Computed values

compound; symmetry; case; theory; EA [eV]
trigonal zinc germanium nitride(11-20) surface; P3m1; 7.9 Å thick; GGA-PBE; 5.01
trigonal MgCd2Te3(11-20) surface; P3m1; 9.3 Å thick; DFT-LDA; 4.00
orthorhombic TiPdSi2(010) surface; Pmc21; 4.8 Å thick; WC; 4.45
orthorhombic Mg3NiC4(010) surface; Immm; 4.3 Å thick; r2SCAN meta-GGA; 3.27